pristine α-Al2O3(0001), ordered monolayer of the phosphonic acid C8H19O3P (R-PO(OH)2 → RPO3H* + H*, R = octyl, H* on a surface anion), Γ = 5.11 molecules nm⁻², 1/cell / r²SCAN+rVV10 on rev-vdW-DF2 geometries (remark: not checked against measurements; protons moved, so the layer isn't quite the equation's product; includes a rearrangement of the surface) / energy of reaction per attached molecule starting from the unfunctionalised substrate and the gas (negative if downhill): -4.30 eV
two-atom system of uncharged Be and Rh in free space, lowest-energy electronic solution found, interaction potential in units of the bare nucleus–nucleus Coulomb energy / scalar-relativistic r²SCAN (remark: not checked against measurements) / screening function of the repulsive pair potential at 1.5 Å: -0.000349 / screening function of the repulsive pair potential at 1.6 Å: -0.00106
the reaction MoOCl* → MoO* + Cl* on Si-terminated Mo5Si3(110) / optB88-vdW//rev-vdW-DF2 (remark: the same calculation in rev-vdW-DF2 missed its lab check; no saddle, and the path may rise further) / energy of the highest point on the proposed path relative to the adsorbed reactant: 0.17 eV
monoclinic HfO2 in P21/c, Te on O's site, on the O site with 4 Hf neighbours at a mean 2.20 Å, net spin 0 μB at charge +4 and 1 μB at charge +3 / DD-r²SCAN (remark: it has rearranged away from the named sites; one charge is never the lowest (negative U); an unsure charge correction; such values missed their lab check) / vertical emission energy for radiative capture of an electron by the defect in charge state +4: 1.77 eV / vertical photoionisation energy for electron release from charge state +3: 4.92 eV
F in place of one Si atom 0.6 Å below the Co/Si-terminated CoSi(100) surface, F relaxes off the site / rev-vdW-DF2 (remark: this method missed its lab check on pure metals; the clean slab may be magnetic; metastable, as the impurity lies lower away from the site) / incorporation energy of F in place of Si (F supplied by gaseous HF minus ½ H2, displaced atom going to crystalline Si): 1.92 eV
gaseous Si(iPr)2, name: diisopropylsilicon / ωB97M-V//ωB97X-D3(BJ) (remark: not checked against measurements) / adiabatic electron affinity: 0.58 eV
a-In–Ga–Zn–O with cation ratio In:Ga:Zn = 5:1:3, O atom (bonded to 3 In and 1 Zn; 3.51 Å from the defect) at interstitial H (charge -1; as a hydroxyl; nearest metals Zn at 2.4 Å, Zn at 2.5 Å, In at 2.5 Å, In at 2.9 Å and In at 3.3 Å) / LAK on r²SCAN geometries (remark: such values missed their lab check; a learned potential made the glass; it may ionize in a larger cell; metals trap two of the electrons, and in HSE06 such forms are almost never as stable as charge +1; includes a lasting rearrangement of the glass) / C_Q(¹⁷O): 1.71 MHz
wz-Al0.67Sc0.33N with a cation-site B concentration of 8.33%, (0001) epitaxial film, -1% biaxial strain, alloy modeled by one Al28Sc16B4N48 SQS / r²SCAN+rVV10 (remark: this method missed its lab check) / thickness-mode electromechanical coupling coefficient kt²: 9.6 %
methylated amorphous SiO2 (a model of SiOCH), with 2.8 Si-CH3 and 1.4 OH per nm², RuO4 adsorbed on a full inhibitor layer of octylphosphonic acid (bound by OctPO3H2 + OH* → PC8H18O3* + H2O; 0.7 per nm²), 1.45 nm² cell / optB88-vdW//r²SCAN+rVV10 (remark: not checked against measurements; one patch of a glass that a learned potential made; the slab may have a lower form) / adsorption energy for molecular (undissociated) adsorption, negative if favorable: -0.49 eV
the gas-phase oxidative addition RuCl2(CO)2 + NH3 → RuH(NH2)Cl2(CO)2 / ωB97X-D3(BJ) / Hirshfeld charge of the ruthenium atom in the product: 0.42 e
pristine (110) facet of Mo, ordered monolayer of the phosphonic acid C6H7O3P (R-PO(OH)2 → RPO3H* + ½ H2, R = phenyl), Γ = 3.58 molecules nm⁻², 1/cell / BEEF-vdW on rev-vdW-DF2 geometries (remark: this kind of calculation missed its lab check; such changes were mostly too negative) / ΔWF upon coating: -1.77 eV
TiN in Fm-3m, (332) surface, unreconstructed, vicinal to N-ended (111), second lowest-energy edge termination in PBEsol at midway chemical potentials, whose least coordinated atom is N with 2 neighbours, with 0.33 more N atoms per period than the crystal and its terraces would have / GGA-PBEsol (remark: not checked against measurements) / work function φ: 7.1 eV [measured: TiN (Fm-3m): work function = 4.6 eV]
gas-phase dissociative electron attachment e⁻ + TaCl4(OSiMe3) → TaCl3(OSiMe3)⁻ + Cl / PBE0-D3(BJ)//ωB97X-D3(BJ) (remark: not checked against measurements) / thermodynamic energy threshold E_thr at 0 K: 2.54 eV
CH3CH2CH2 adsorbed on Si-terminated IrSi(011) (axes b < a < c) / rev-vdW-DF2 (remark: this method missed its lab check) / formation energy referenced to gas-phase CH4 and H2: 0.92 eV
boron nitride in No. 216, Ge on the B site (Ge_{B}) / HSE / Ge–N nearest-neighbour bond length for charge +1: 1.75 angstrom / magnitude of the Ge displacement from its lattice site for defect charge +1: 0.00 angstrom
wurtzite AlN in P63mc, Ni on Al's site, net spin 2 μB at charge +1 and 3 μB at charge 0 / DD-r²SCAN + one-dimensional multiphonon theory with HSE06 coupling (remark: near or past the s-wave limit, so it only shows fast capture; depends on where the coupling is taken; such values missed their lab check badly, and real capture can be far faster) / direct nonradiative multiphonon hole capture cross section at T = 300 K, initial charge state 0: 7.1e-14 cm²
β-silicon nitride, vacancy–vacancy defect pair (V_{Si}–V_{N}), N site in a shell of 3 Si, mean radius 1.73 Å, charge states +1 and 0 with net moments of 2 μB and 1 μB respectively / r²SCAN (remark: such values missed their lab check) / relaxation energy in charge state +1, from the equilibrium geometry of charge state 0: 0.55 eV / HR factor, q = +1, starting at the q = 0 geometry: 9.0 / ħω_eff, charge state q = +1, along the +1/0 configuration coordinate: 46 meV / relaxation energy in charge state 0, from the equilibrium geometry of charge state +1: 0.68 eV / HR factor, q = 0, starting at the q = +1 geometry: 12 / ħω_eff, charge state q = 0, along the +1/0 configuration coordinate: 48 meV
aqueous cleavage of the Si-O bond of Si(OH)3-OAl(OH)3⁻ (a cluster model of a silicate of Al) by H3PO4, microsolvated by 3 extra waters, 1 mol/L etchant, associative route / PBE0-D3(BJ)/SMD//B3LYP-D4 (remark: this method missed its lab check; includes the metal's uptake of water; the metal may hold too few waters; forms with a further bridge, which can be much lower, were left out) / ΔG(separated reactants → reactant complex) at 25 °C: -29.2 kJ mol⁻¹ / ΔG_TS1 relative to the sum of the isolated reactants (Si–O bond making, T = 25 °C): 49.5 kJ mol⁻¹ / ΔG(INT1, adduct) at 25 °C relative to separated reactants: 34.8 kJ mol⁻¹ / ΔG(separated reactants → TS2) at 25 °C (H transfer): 40.7 kJ mol⁻¹ / ΔG(separated reactants → adduct Int2) at 25 °C: 35.8 kJ mol⁻¹ / G(TS3, Si-O breaking) − ΣG(isolated reactants) at 25 °C: 50.9 kJ mol⁻¹
pristine ruthenium (0001) substrate, N atom (bonded to 2 C and Mo, and to Ru of the surface; one of 3 alike) of intact adsorbed Mo(NMe2)4, θ = 0.99 nm⁻² / r²SCAN ΔSCF on r²SCAN+rVV10 geometries (remark: its lab check passed, but had no case like this) / N 1s core-level binding energy relative to E_F (calibrated against one experimental peak): 398.98 eV
amorphous InGaZnO4 of low density (5.53 g/cm³), In atom (bonded to 5 O; 2.60 Å from the defect) at interstitial H (charge +1; as a hydroxyl; nearest metals In at 2.6 Å, In at 2.6 Å, In at 2.7 Å, Ga at 2.8 Å and Ga at 2.8 Å) / r²SCAN (remark: not checked against measurements; a learned potential made the glass; includes a lasting rearrangement of the glass; without the cell's charged background, about 0.2 eV higher per unit of positive charge; with the core hole its sign may differ) / initial-state In 1s core-level shift (CLS) from the mean In binding energy in the defect-free film: 0.40 eV / defect-induced initial-state shift in the In 1s binding energy of the same atom: 0.17 eV
gaseous tris(dimethylamido)(methyl)tin (SnMe(NMe2)3), Sn atom (bonded to 3 N and C), isolated molecule / RPBE ΔSCF on r²SCAN+rVV10 geometries (remark: its calibration, in a metal, may not carry over) / E_B(Sn 3d5/2) (E_vac = 0, calibrated to one experimental line): 491.32 eV
P21/c monoclinic phase of Hf0.5Zr0.5O2 with In dopants on 12.5% of cation sites and Nb co-dopants on 12.5%, zero external stress, random alloy modelled by one Hf12Zr12In4Nb4O64 SQS / GGA-PBEsol (remark: not checked against measurements) / calculated band gap (counting any defect levels): 2.9 eV
entrance-channel complex of the gas-phase MoOF4 + HOSiH2OSiH2OH → MoO(OSiH2OSiH2OH)F3 + HF reaction, singlet; second reactant: a molecular model of a pair of neighbouring silanols; surface modeled: silica / ωB97X-D3(BJ) / entropy difference ΔS vs. free reactants (298 K, 1 bar): -176.9 J/(mol K) / Hirshfeld group charge Q of the atoms originating from the first reactant: -0.07 e
saddle point for the gas-phase RuCl4 + BH3 → RuHCl3 + BH2Cl ligand-exchange reaction, S = 0 pathway, step 2 of 2 / ωB97X-D3(BJ) / B–Cl distance (bond formed in the reaction): 1.77 angstrom / B-Cl Mayer bond order (bond formed by the reaction): 1.19
acetic acid adsorbed on Ge(100)-(2×1), with one Cl on each dimer atom, intact molecule, surface coverage 0.78 nm^-2 / r²SCAN+rVV10 / adsorbate net charge from Bader analysis: 0.00 e / vacuum-level change caused by the adsorbate: -0.52 eV
Rh3Te4 in No. 12, r²SCAN geometry, b < c < a setting / LAK / resistivity times electron mean free path (same λ for all states, from the directional mean of the conductivity): 21.4 ×10⁻¹⁶ Ω m²
the reaction TaCl* + H* → Ta* + HCl* on Si-terminated TaSi2(10-12) / optB88-vdW//rev-vdW-DF2 (remark: the same calculation in rev-vdW-DF2 missed its lab check) / activation energy relative to the separately adsorbed reactants: 3.04 eV
Cu3Sn in No. 194 / r²SCAN / lattice constant a: 5.517 angstrom / c-axis length: 4.263 angstrom
second transition state in the aqueous cleavage of the Si-Si bond of Si(OH)3-SiH3 (a cluster model of silicon) by F⁻, 1 further explicit water, etchant at 1 mol/L, associative path; at this point: Si-Si breaks and H transfer / B3LYP-D4/C-PCM / Si–Si_LG distance (LG: leaving group): 3.284 angstrom / imaginary frequency magnitude: 80 cm^-1
a-In–Ga–Zn–O with cation ratio In:Ga:Zn = 2:3:1, Ga atom (bonded to 5 O; 2.93 Å from the defect) at an O vacancy holding two H (charge 0; as two H on metals; the missing O was bonded to 2 In, 1 Ga and 1 Zn; nearest metals In at 1.8 Å, Ga at 2.1 Å, Zn at 2.4 Å, In at 2.4 Å and In at 3.4 Å) / r²SCAN (remark: such values missed their lab check; a learned potential made the glass) / ⁷¹Ga C_Q: 12.3 MHz / electric field gradient asymmetry parameter: 0.62
amorphous In-Zn mixed oxide with a molar In-to-Zn ratio of 1:2, In atom (bonded to 4 O; to 5 O without the defect; 2.15 Å from the defect) at an O vacancy (charge +2; the missing O was bonded to 4 In; nearest metals In at 2.1 Å, In at 2.2 Å, In at 2.4 Å, In at 2.8 Å and Zn at 3.0 Å) / HSE06 on r²SCAN geometries (remark: such values missed their lab check, which had only other elements; a learned potential made the glass; includes a lasting rearrangement of the glass) / ¹¹⁵In NMR quadrupolar coupling parameter C_Q: 233 MHz
gas-phase dissociation In(MeCp)Me → InMe + MeCp / r²SCAN-D4//ωB97X-D3(BJ) (remark: not checked against measurements) / ΔE_diss(0 K): 1.18 eV